* O vacancy near the interface of SiO2 on the polar faces of 4H-SiC, 3.1 Å into the amorphous SiO2 from interface 1, the Si face, (0001), of 4H-SiC against SiO2, total charge 0, reaction: Si-Si + a free H atom → Si• + H-Si, or a bridge of H: r²SCAN + harmonic transition-state theory (remark: one path at one site in one model; only H's modes are counted, with one too many at the saddle; no tunnelling; not checked against measurements) kr,H/kr,D at 125 °C 1.8, kr,H/kr,D at 400 °C 1.3
* ordinary Si-Si bond in the interfacial region of SiO2 on relaxed Si0.25Ge0.75(001), 0.7 Å into the Si0.25Ge0.75 from interface 2, total charge 0, reaction: Si-Si + H2O → Si-OH + H-Si: r²SCAN + harmonic transition-state theory (remark: one path at one site in one model; the bonds that change differ from those named; only H's modes are counted; no tunnelling; not checked against measurements) kr,H/kr,D at 125 °C 1.9, kr,H/kr,D at 400 °C 1.6
* silicon dangling bond backed by one germanium, one oxygen and one silicon atom near the interface of HfO2/SiO2 on Si0.5Ge0.5(001) strained to the silicon lattice, 0.4 Å into the Si0.5Ge0.5 from interface 4, the lower (001) face of Si0.5Ge0.5 against SiO2, total charge 0, reaction: Si-H + H2O → Si-OH + H2: r²SCAN + harmonic transition-state theory (remark: one path at one site in one model; the products have a lower arrangement; only H's modes are counted; no tunnelling; not checked against measurements) kr,H/kr,D at 125 °C 2.2, kr,H/kr,D at 400 °C 2.0
* V_O near the interface of SiO2 on Si0.5Ge0.5(001), Si0.5Ge0.5 lattice-matched in plane to Si, 5.7 Å into the amorphous SiO2 from interface 1, total charge +1, reaction: Si-H-Si → Si-Si + H on a nearby anion: r²SCAN + harmonic transition-state theory (remark: one path at one site in one model; the products have a lower arrangement; only H's modes are counted; no tunnelling; not checked against measurements) kr,H/kr,D at 125 °C 3.7, kr,H/kr,D at 400 °C 2.2